WS3 [P4/mbm] by r²SCAN (remark: doubtful: it includes the strain energy of another functional's geometry) => energy difference ΔE with respect to the P6/mmm phase -216.6 meV/atom